crystal, symmetry, method, energy relative to the Pmma structure [meV/atom]
VPt, P4/mmm, MEAM (force field), -5.06